DFT results

r2SCAN meta-GGA predicts that an O atom (bonded to 1 Ga and 2 Zn at 1.83 to 1.90 Å) in amorphous InGaZnO4 of low density (5.53 g/cm³) (defect-free, quenched sample 4) (remark: such values missed their lab check; a learned potential made the glass) has a ¹⁷O NMR quadrupolar coupling parameter C_Q of 5.38 MHz and an electric field gradient asymmetry parameter of 0.34.